ωB97M-V/SMD//B3LYP-D4 run on the first transition state in the aqueous cleavage of the Si-N bond of Si(NH2)2(OH)-NHSiH3 (a cluster model of silicon nitride) by water (helped by H2PO4⁻), 3 further explicit waters, etchant at 1 mol/L, associative path; at this point: Si-O forms finished: Si-N WBO (bond to leaving group) = 0.81, IAO partial charge of the central Si = 1.82 e, IAO charge on the leaving N = -1.20 e